F-43m GaSb host with magnesium incorporated at 3.12% of the gallium lattice positions (5.5×10²⁰ cm⁻³), periodically arranged neutral impurities, cell dimensions from r2SCAN+rVV10 for the undoped crystal, no spin-orbit interaction / LAK on r²SCAN geometries (remark: the same calculation in HSE06 missed its lab check) / optical band gap widening of the undoped host with the same number of holes in the rigid-band model 0.471 eV / rigid-band optical mass of the undoped host at the same hole density 0.325 m_e / unscreened plasma energy of the undoped host in the rigid-band approximation at the same hole concentration 1.53 eV
ZrC (Fm-3m), dissolved Os, rich limits set by the pure elements or spontaneous vacancies, ignoring other compounds / PBEsol on r²SCAN geometries (remark: not checked against measurements) / equilibrium E_a for interstitial diffusion from the ground-state site, Zr-rich 5.99 eV / equilibrium E_a for interstitial diffusion from the ground-state site, C-rich 6.96 eV